Calculations on a Zn atom (neighbours O at 1.86, 1.95, 1.99 and 2.15 Å; nearest metal In at 2.77 Å; 4.16 Å from the defect) at an O vacancy holding one H (charge 0; as H on metal; the missing O was bonded to 2 In and 1 Ga; nearest metals Ga at 1.7 Å, In at 1.9 Å, Ga at 3.3 Å, In at 3.4 Å and Zn at 3.7 Å) in InGaZnO₄ (amorphous, low density, 4.75 g/cm³) with LAK on r²SCAN geometries (remark: a learned potential made the glass; this form is never the stable one in HSE06) yield a N_s↑ − N_s↓ in the atom's PAW sphere of 0.001 electrons, an on-site p spin magnetisation within the PAW radius of -0.001 electrons and a n_d↑ − n_d↓ in the atom's PAW sphere of 0.001 electrons.